DFT results

When WAl (P4/nmm) is calculated with GGA-PBEsol, the net magnetic moment μ is 0.00 μ_B/atom.
We ran vdW-DF3-opt2 on monoclinic WHfTe2 (P2_1/m, #11) and found that its net magnetic moment μ is 0.00 μ_B/atom.
When rhombohedral Be6Co (R-3, #148) is calculated with r²SCAN, the net magnetic moment μ is 0.15 μ_B/atom.
When trigonal Nb2Zr (P-3m1, #164) is calculated with r²SCAN, the net magnetic moment μ is 0.00 μ_B/atom.